Formula & Case & Theory & Remark & net number of Ru atoms deposited per unit area per cycle at 300 °C [atoms/nm²] & net number of Ru atoms deposited per unit area per cycle at 400 °C [atoms/nm²] \\
\hline
Ru deposition on an Ru(10$\bar{1}$5) substrate by thermal ALD with sequential exposures to RuO$_{4}$ and then SiH$_{4}$ & doses: 10 Pa for 2 s then 100 Pa for 10 s, with 5 s purges & a mean-field microkinetic model on RPBE//rev-vdW-DF2 (worse than guessing on published processes) & this model missed its lab check; every site acts as a step edge in the model; saturation is unsure, as dense layers rebuild the surface; etching, with solid SiO2 favoured; that may be false, as this functional puts deposition too far uphill; etching may be this functional's error & -3.0 & -58 \\